| formula | space group | case | theory | average frequency-normalised phonon broadening at room temperature from Boltzmann transport in r2SCAN+U with a modified mass for one element [%] | coherence fraction κ_C/κ_L at room temperature (r2SCAN+U, BTE, one element's mass changed) [%] | relative contribution of four-phonon processes to the scattering of heat-carrying modes at room temperature, from the r²SCAN+U Boltzmann transport equation with the atomic mass of one element modified [%] | phonon MFP at 50% κ_L accumulation at room temperature from the r2SCAN+U BTE with the atomic mass of one element modified [nm] |
|---|---|---|---|---|---|---|---|
| Na3Co3MnO8 (sodium cobalt manganese oxide) | R-3m | temperature: 300, mass of: Na, mass: 87.0 | Boltzmann equation in r2SCAN+U, with Na's mass set to 87 | 1.10 | 8.00 | 9.0 | 15.1 |